Task: estimate the DFT-PBEsol result for the (010) face of B2NAs in C2/m (slab thickness = 6.6 Å).
Answer: surface energy 0.6 J/m²

Task: estimate the PET-OMat-S (machine-learned potential) result for the (0001) face of quartz-type GeO2 (slab thickness = 7.6 Å).
Answer: surface energy 0.8 J/m²

Q: What does CHGNet 0.3.0 (machine-learned potential) give for the (010) face of CrVP2 in Imm2 (slab thickness = 7.9 Å)?
A: The surface energy is 1.5 J/m².

Task: estimate the SevenNet-0 (machine-learned potential) result for the (11-20) surface of BePdF6 in R-3 (4.8 Å film).
Answer: surface energy 0.1 J/m²